We ran r2SCAN on AsGeMgP in I212121, orthorhombic and found that its formation energy per atom is -0.38 eV per atom.

We ran r2SCAN on Ga3PSe3 in Cmc21, orthorhombic and found that its formation energy per atom is -0.63 eV per atom.

We ran PBEsol on Bi3Ti5 in P63/mcm, hexagonal and found that its formation energy per atom is -0.15 eV per atom.

When AuNaTe4 in P2/c, monoclinic is calculated with r2SCAN+rVV10, the formation energy per atom is -0.29 eV per atom.

When FNSi in Pca21, orthorhombic is calculated with optB86b-vdW, the formation energy per atom is -2.06 eV per atom.

We ran r2SCAN+rVV10 on Tl6Ca2O5 in C2/m and found that its formation energy per atom is -1.46 eV per atom.

We ran r2SCAN+rVV10 on CsFeMgS3 in C2/m, monoclinic and found that its formation energy per atom is -1.13 eV per atom.

When CsCuI3 in I4/mmm is calculated with r2SCAN, the formation energy per atom is -0.83 eV per atom.

We ran r2SCAN+U on Ga4O8V in C2/m, monoclinic and found that its formation energy per atom is -2.24 eV per atom.

We ran r2SCAN on KS2Sn in R-3m, rhombohedral and found that its formation energy per atom is -0.82 eV per atom.

When Hf2Ir2Sn in P-3m1, trigonal is calculated with PBE, the formation energy per atom is -0.73 eV per atom.

We ran r2SCAN+rVV10 on Fe2RbS3 in Cmcm, orthorhombic and found that its formation energy per atom is -0.92 eV per atom.

When CsBe2Br2F3 in P-3m1 is calculated with HSE06, the formation energy per atom is -2.62 eV per atom.

We ran r2SCAN+rVV10 on SrPdCl4 in I4/mcm and found that its formation energy per atom is -1.79 eV per atom.

When CuMg2 (Fddd) is measured, the formation enthalpy is -28.8 kJ/mol (298 K). We ran r2SCAN on CuMg2 in Cmce, orthorhombic (without spin polarization) and found that its formation energy per atom is 0.05 eV per atom.

We ran r2SCAN on Cu7O4 in R-3m, rhombohedral and found that its formation energy per atom is -0.47 eV per atom.

When CoNiO6Pt2 in R3, rhombohedral is calculated with r2SCAN+U, the formation energy per atom is -0.91 eV per atom.

When LiMnO6P in P42/m, tetragonal is calculated with HSE06, the formation energy per atom is -1.73 eV per atom.

When Cs2Ni3Se4 in Fmmm, orthorhombic is calculated with r2SCAN, the formation energy per atom is -0.78 eV per atom.

We ran r2SCAN on CaGaNi5Si2 in Cmcm, orthorhombic and found that its formation energy per atom is -0.52 eV per atom.

We ran r2SCANh on AcGaO3 in Pm-3m, cubic and found that its formation energy per atom is -2.99 eV per atom.

We ran r2SCAN+rVV10 on CrGaVZr in F-43m, cubic and found that its formation energy per atom is -0.31 eV per atom.

We ran r2SCAN on CuHMn2O4 in C2/m, monoclinic and found that its formation energy per atom is -1.59 eV per atom.

When FeRuAl2 in Fm-3m is calculated with LDA, the formation energy per atom is -0.48 eV per atom.